RPBE//rev-vdW-DF2 predicts that the reaction Ir(C2H4)2(acac)* + O* → Ir(CH3C(O)CC(CH3)O)(C2H4)2* + OH* on Ir(111) precovered with 7.4 O per nm² (1.61 nm² cell, acac: acetylacetonate) has an activation barrier with respect to the separately adsorbed reactants of 1.45 eV. rev-vdW-DF2 predicts that the reaction Mo(PhMe)2* + O* → Mo(cyclo[C(CH2)CHCHCHCHCH])(PhMe)* + OH* on Mo(110) precovered with 9.1 O per nm² (1.75 nm² cell) (remark: this method missed its lab check on clean surfaces' barriers; includes a transfer of charge that depends on the cell, and is probably overstated; the barrier may be too high, as the path starts above the reactants' lowest state) has an activation barrier with respect to the separately adsorbed reactants of 1.70 eV. r2SCAN+rVV10//rev-vdW-DF2 gives the reaction RhCl(PF3)2* + Si* → Rh(PF3)2* + SiCl* on Rh(211) (remark: the same calculation in rev-vdW-DF2 missed its lab check; a bond is so stretched that an adsorbate may be little more than its pieces; a lower path, on which other bonds change too, may exist; the barrier may be far too high, as the path may not begin at the reactant's lowest pose; the slab's lower magnetic state isn't used) an activation barrier with respect to the separately adsorbed reactants of 1.75 eV. r2SCAN+rVV10//rev-vdW-DF2 gives the reaction TiCpCl3* + SiH3* → TiCpCl2* + SiH3Cl* on Si/Ti-terminated C54-TiSi2(131) (axes a < b < c) (remark: the same calculation in rev-vdW-DF2 missed its lab check; a much lower path may exist) an activation barrier with respect to the separately adsorbed reactants of 2.05 eV. rev-vdW-DF2 gives the reaction Cu(acac)2* + H* → Cu(acac)* + Hacac* on Al/Cu-terminated η2-CuAl(001) (axes b < c < a) (Hacac: acetylacetone (enol), acac: acetylacetonate) (remark: this method missed its lab check; the path's real top is probably higher; only an estimate, as no saddle converged) an activation barrier with respect to the separately adsorbed reactants of 1.53 eV. optB88-vdW//rev-vdW-DF2 gives the reaction CH2CHC* + O* → CHCHC* + OH* on the Pt(111) surface (remark: the same calculation in rev-vdW-DF2 missed its lab check) an activation barrier with respect to the separately adsorbed reactants of 1.44 eV. rev-vdW-DF2 predicts that the reaction NH3* + O* → NH2* + OH* on Al-terminated NiAl(100) (remark: this method missed its lab check; a lower minimum lies just before the saddle) has an activation barrier with respect to the separately adsorbed reactants of 0.00 eV. RPBE//rev-vdW-DF2 predicts that the reaction NH3* + F* → NH2* + HF* on Ru(0001) precovered with 11.8 F per nm² (1.02 nm² cell) has an activation barrier with respect to the separately adsorbed reactants of 1.58 eV. rev-vdW-DF2 gives the reaction TiCpCl3* + H* → TiCpCl2* + HCl* on Si/Ti-terminated Ti5Si3(0001) (remark: this method missed its lab check; the program warned about an electronic state; the path's real top is probably higher; only an estimate, as no saddle converged) an activation barrier with respect to the separately adsorbed reactants of 1.71 eV. rev-vdW-DF2 predicts that NH3* + Br* → NH2* + HBr* over the Mo/Si-terminated (110) face of tetragonal MoSi2 (remark: this method missed its lab check) has an activation barrier with respect to the separately adsorbed reactants of 1.63 eV. optB88-vdW//rev-vdW-DF2 gives the reaction RuH* + H* → Ru* + H2* on Al/Ru-terminated RuAl(110) (remark: the same calculation in rev-vdW-DF2 missed its lab check; the path's real top is probably higher; only an estimate, as no saddle converged) an activation barrier with respect to the separately adsorbed reactants of 0.89 eV. RPBE//rev-vdW-DF2 gives the reaction Sc(N(CH3)2)2* + H* → Sc(N(CH3)2)* + HN(CH3)2* on Sc/Si-terminated ScSi(010) (axes c < a < b) (remark: the saddle is only one stage's, and another may be higher; a lower minimum lies just before the saddle; DFT didn't follow the whole path) an activation barrier with respect to the separately adsorbed reactants of 1.29 eV.